DFT (r2SCAN) gives a neutral tin vacancy (VSn) in NiAs-type IrSn (under tin-rich conditions) (remark: ends as Ir on Sn's site beside a vacancy of Ir) a formation enthalpy of 3.7 eV.
DFT (r2SCAN) predicts that a neutral oxygen vacancy (VO) in Ba2InNbO6 in Fm-3m (under oxygen-rich conditions) has a formation enthalpy of 5.0 eV.
r2SCAN+rVV10 gives a neutral aluminum vacancy (VAl) in chalcopyrite In0.5Al0.5As in I-42d (under aluminum-rich conditions) a formation enthalpy of 4.5 eV.
DFT (r2SCAN) predicts that a neutral zinc vacancy (VZn) in 4H-ZnS in P63mc (Wyckoff 2b, x = 1/3, y = 2/3, z = 0.25, under zinc-rich conditions) has a formation enthalpy of 4.6 eV.
r2SCAN+rVV10 gives a neutral Mg vacancy in AgMg2AlTe4 in I-42m (Mg-rich) a formation enthalpy of 3.9 eV.
DFT (r2SCAN) predicts that a neutral Co vacancy in Zr6CoIn2 in P-62m (Co-rich) has a formation enthalpy of 1.6 eV.
DFT (r2SCAN) gives a neutral phosphorus vacancy (Vac_P) in filled Re3B-type V3PN (under phosphorus-rich conditions) a formation enthalpy of 2.6 eV.
DFT (r2SCAN) predicts that a neutral indium vacancy (VIn) in ScCu4In in F-43m (under indium-rich conditions) (remark: ends as Cu on In's site beside a vacancy of Cu) has a formation enthalpy of 2.3 eV.
DFT (r2SCAN) gives a neutral oxygen vacancy (VO) in Ba2Zn2As2O in P63/mmc (under oxygen-rich conditions) a formation enthalpy of 4.3 eV.
r2SCAN+rVV10 gives a neutral magnesium vacancy (VMg) in AgMg2InSe4 in I-42m (under magnesium-rich conditions) a formation enthalpy of 5.0 eV.
DFT (r2SCAN) predicts that a neutral titanium vacancy (VTi) in ordered BaHf0.125Ti0.875O3 in I4mm (4b lattice site, (x, y, z) = (0, 0.5, 0.38), Ti-rich chemical potential limit) has a formation enthalpy of 13.3 eV.
DFT (r2SCAN) predicts that a neutral titanium vacancy (VTi) in cubic Ti2C (under titanium-rich conditions) has a formation enthalpy of 5.0 eV.
DFT (r2SCAN) gives a neutral gallium vacancy (VGa) in ZrPtGa in P-62c (under gallium-rich conditions) (remark: ends as Pt on Ga's site beside a vacancy of Pt) a formation enthalpy of 2.5 eV.
DFT (r2SCAN) gives a neutral copper vacancy (VCu) in SrCu2Sb2 in P4/nmm (under Cu-rich growth conditions, 2a site at x = 0.75, y = 0.25, z = 0) a formation enthalpy of 0.1 eV.
DFT (r2SCAN) predicts that a neutral oxygen vacancy (Vac_O) in SrAg2V4O12 in P4/nbm (Wyck. 16n, frac. coords [0.05, 0.18, 0.27], μ at the O-rich limit) has a formation enthalpy of 4.3 eV.
DFT (r2SCAN) gives a neutral sulfur vacancy (VS) in ordered ZnSe0.75S0.25 in P-43m (under sulfur-rich conditions) a formation enthalpy of 4.1 eV.
DFT (r2SCAN) gives a neutral yttrium vacancy (VY) in Y6Zn23P in Fm-3m (under yttrium-rich conditions) a formation enthalpy of 3.3 eV.
DFT (r2SCAN) predicts that a neutral aluminum vacancy (VAl) in Ni20AlB14 in Fm-3m (under aluminum-rich conditions) has a formation enthalpy of 2.7 eV.
DFT (r2SCAN) predicts that a neutral yttrium vacancy (VY) in Y4In2O in P21/m (yttrium-rich environment, lattice site 4f at (x, y, z) = (0.46, 0.5, 0.72)) has a formation enthalpy of 2.6 eV.
DFT (r2SCAN) predicts that a neutral yttrium vacancy (VY) in YCu2O4 in I41/a (under yttrium-rich conditions) has a formation enthalpy of 12.0 eV.
DFT (r2SCAN) gives a neutral nickel vacancy (VNi) in ordered NiGe0.125Si0.875 in P-1 (under Ni-rich conditions, 2i site with fractional coordinates 0.03, 0.33, 0.37) a formation enthalpy of 1.7 eV.
r2SCAN+rVV10 gives a neutral antimony vacancy (VSb) in Ba5Sb4 in Cmce (8f position, fractional coordinates 0, 0.11, 0.61, antimony-rich environment) a formation enthalpy of 2.2 eV.
DFT (r2SCAN) gives a neutral magnesium vacancy (VMg) in ordered MgSn0.5Si0.5N2 in I-42m (under magnesium-rich conditions) a formation enthalpy of 6.6 eV.
DFT (r2SCAN) predicts that a neutral hafnium vacancy (VHf) in HfGeO4 in I41/a (under hafnium-rich conditions) has a formation enthalpy of 18.0 eV.
DFT (r2SCAN) predicts that a neutral Sn vacancy in Be2Sn2As3P in C2 (Sn-rich) (remark: ends as As on Sn's site beside a vacancy of As) has a formation enthalpy of 2.2 eV.
DFT (r2SCAN) predicts that a neutral rubidium vacancy (VRb) in Rb2KHoF6 in P21/c (under rubidium-rich conditions) has a formation enthalpy of 7.1 eV.
r2SCAN+rVV10 predicts that a neutral zinc vacancy (VZn) in Cd2ZnSe2S in Cmc21 (under zinc-rich conditions) has a formation enthalpy of 4.0 eV.
DFT (r2SCAN) predicts that a neutral Ba vacancy in Ba2GaTaO6 in Fm-3m (Ba-rich) has a formation enthalpy of 9.8 eV.
DFT (r2SCAN) gives a neutral Be vacancy in BeCdSn2P4 in I-4 (Be-rich) a formation enthalpy of 3.1 eV.
r2SCAN+rVV10 predicts that a neutral selenium vacancy (VSe) in orthorhombic SiSe2 in Ibam (under selenium-rich conditions) has a formation enthalpy of 2.2 eV.
DFT (r2SCAN) predicts that a neutral arsenic vacancy (VAs) in Ba5Si2As in I4/mcm (under arsenic-rich conditions) (remark: Another defect let the crystal relax to a form that is 6 meV per atom lower, so the crystal is unstable at 0 K) has a formation enthalpy of 3.8 eV.
r2SCAN+rVV10 predicts that a neutral bromine vacancy (VBr) in InSn2Br5 in I4/mcm (Br-rich chemical potential, lattice site 4c, frac. coords. [0, 0, 0]) has a formation enthalpy of 2.7 eV.